First-principles data

With r2SCAN, we obtain for Si3O4 [P4/nmm] a V/N of 19 Å3/atom.
Calculations on Mn2SnSiO6 [Cmmm] with r2SCAN+U+rVV10 yield a density of 5.25 g cm⁻³ and a ΔE vs. competing phases of 329 meV atom⁻¹.
With r2SCAN+U, we obtain for Cu2MnTiO6 [P1] a maximum local magnetic moment of 2.64 Bohr magnetons, a magnetic polarization J of 0.00 T and an energy of the lowest non-ferromagnetic order relative to the ferromagnetic state of -3 meV per magnetic atom.
Calculations on FeCoSi2 [P21] with the RPA on the volume (on r2SCAN's orbitals) yield a V0 (RPA) of 10.98 Å3/atom.
With r2SCAN+D4, we obtain for chalcopyrite ZnGeSb2 [I-42d] a density of 5.63 g cm⁻³ and a ΔE vs. competing phases of 16 meV atom⁻¹.
Calculations on B3NO6 [C2] with r2SCAN yield an electronic contribution to the dielectric constant from r2SCAN of 1.68.
Calculations on Y2ZnS4 [Pnma] with HSE06 yield a calculated bandgap of 3.4 eV.
With HSE06, we obtain for MgFe2O4 [R-3m] a calculated minimum direct band gap of 3.28 eV.
Calculations on Cu2CoScO5 [Pna21] with r2SCAN+U yield a formation energy from the elements of -1.7 eV/atom.
With r2SCAN, we obtain for SrCdAlF7 [P21/c] a density of 4.66 g cm⁻³, a ΔE vs. competing phases of 42 meV atom⁻¹ and a cohesion energy of 4.81 eV/atom.
Calculations on MnFeB [Fddd] with r2SCAN (remark: the magnetic order is undecided) yield a net magnetization of 1.6 μB/atom.
With r2SCAN, we obtain for Rh4O3 [R32] a density of 9.42 g cm⁻³, a ΔE vs. competing phases of 72 meV atom⁻¹, a cohesion energy of 4.89 eV/atom and a N(EF) of 0.39 per eV per atom.
Calculations on CaSc2GaZrN5 [P3m1] with r2SCAN yield a net magnetization of 0.0 μB/atom.
Calculations on the (010) surface of Mg3Be2(CN2)5 [C2/m] with r2SCAN yield a valence band maximum below the vacuum level of 4.2 eV.
Calculations on MnCoAs(110) surface [F-43m] with r2SCAN yield a specific surface energy of 1.6 J/m².
With PBEsol, we obtain for ZrNb2N2 [P63/mmc] a shear modulus μ of 115.4 GPa and an elastic modulus (E) of 302 GPa.
Calculations on CaMgO2 [Fd-3m] with r2SCAN yield a density of 3.48 g cm⁻³, a ΔE vs. competing phases of 93 meV atom⁻¹ and a cohesion energy of 5.37 eV/atom.
Calculations on Cu3VO6 [P-1] with r2SCAN+rVV10 yield a density of 4.83 g cm⁻³, a ΔE vs. competing phases of 23 meV atom⁻¹ and a cohesion energy of 4.80 eV/atom.
Calculations on Ni2V2O7 [P21/c] with r2SCAN+U yield a calculated minimum direct band gap of 2.82 eV.
Calculations on the (110) surface of ZnMo2O4 [Fd-3m] with r2SCAN+U yield a specific surface energy of 1.5 J/m².
Calculations on Ca5La3Ni2Ti4N12 [Amm2] with r2SCAN yield a shear modulus μ of 39 GPa and an elastic modulus (E) of 105 GPa.
With r2SCAN, we obtain for Ba3Sr6La6Al6Re4O35 [Immm] a mean sound velocity (Debye average) of 4.08 km s⁻¹, a maximum sound velocity over all directions of 6.65 km s⁻¹, a lowest elastic wave velocity along any direction of 3.57 km s⁻¹, a Zac (polycrystalline) of 45.5 MRayl and a Cahill minimum thermal conductivity κ_min at room temperature of 1.17 W m⁻¹ K⁻¹.
With r2SCAN, we obtain for Cu2MoO3 [P-1] a calculated bandgap of 0.0 eV.
Calculations on Mn3Ni24Ge4Sb [Pm-3m] with r2SCAN yield a ΔE vs. competing phases of 33 meV atom⁻¹ and a N(EF) of 0.61 per eV per atom.
With a learned potential, on a structure that the potential relaxed and DFT didn't, we obtain for MgCo2Ge [P63/mmc] a MLIP-relaxed volume (no DFT relaxation) of 13.77 Å3/atom, a formation energy from a machine-learning potential on its own relaxed structure without DFT relaxation of -0.086 eV/atom and a MLP-predicted formation energy with respect to competing phases for a structure relaxed by the MLP only, without DFT of 140 meV atom⁻¹.
With r2SCAN, we obtain for LaMo2Al20(100) surface [Fd-3m] a specific surface energy of 1.1 J/m².
With r2SCAN, we obtain for Mn2HfAl [Fm-3m] a formation energy from the elements of -0.2 eV/atom.
With r2SCAN, we obtain for NbVMn4 [F-43m] (nonmagnetic calculation) a V/N of 12 Å3/atom.
Calculations on NbVS3 [P-1] with r2SCAN+rVV10 yield a density of 4.60 g cm⁻³, a ΔE vs. competing phases of 5 meV atom⁻¹, a cohesion energy of 5.55 eV/atom and a N(EF) of 0.11 per eV per atom.
Calculations on Ti5VNi4(110) surface [P4/m] with r2SCAN yield a specific surface energy of 2.3 J/m².
Calculations on FeAl12 [Im-3] with r2SCAN yield a calculated bandgap of 0.0 eV.
Calculations on NaScGaZr2N5 [P3m1] with r2SCAN yield a density of 5.24 g cm⁻³, a ΔE vs. competing phases of 44 meV atom⁻¹ and a cohesion energy of 5.81 eV/atom.